{"compound": "bare (100) surface of TiN", "system": "ordered monolayer of the thiol C6H6S (R-SH → RS* + ½ H2, R = phenyl), Γ = 3.2 molecules nm⁻², 2/cell", "method": "rev-vdW-DF2", "mean number of bonds to the surface [per molecule]": 2, "mean bond length from the molecule's S to the surface's Ti [Å]": 2.59, "bond length from the molecule's C to the surface's Ti [Å]": 2.69}
{"compound": "bare monoclinic HfO2(-111)", "system": "ordered monolayer of the phosphonic acid C2H7O3P (R-PO(OH)2 → RPO3H* + H*, R = ethyl, H* on a surface anion), 2.29 molecules per nm², 1 per cell", "method": "rev-vdW-DF2", "remark": "protons moved, so the layer isn't quite the equation's product", "mean number of bonds to the surface [per molecule]": 3, "mean bond length from the molecule's O to the surface's Hf [Å]": 2.16}
{"compound": "hydroxylated α-quartz SiO2(0001) (9.7 geminal silanols/nm²)", "system": "ordered monolayer of the silanetriol C6H8O3Si (O-H* + R-Si(OH)3 → O-Si(OH)2R* + H2O, R = phenyl), Γ = 3.25 molecules nm⁻², 2/cell", "method": "rev-vdW-DF2", "remark": "the silanes aren't cross-linked", "mean number of bonds to the surface [per molecule]": 1, "mean bond length from the molecule's Si to the surface's O [Å]": 1.65}
{"compound": "adsorbate-free Cu(100) surface", "system": "ordered monolayer of the phosphonic acid C6H7O3P (R-PO(OH)2 → RPO3H* + ½ H2, R = phenyl), Γ = 5.26 molecules nm⁻², 2/cell", "method": "rev-vdW-DF2", "remark": "a proton has passed between the heads, so the equation gives their average form", "mean number of bonds to the surface [per molecule]": 3, "mean bond length from the molecule's O to the surface's Cu [Å]": 2.11}